Simulation summary

Within r2SCAN, IrNd6O12 (R-3, No. 148) is found to have an average volume per atom of 15 Å^3/atom.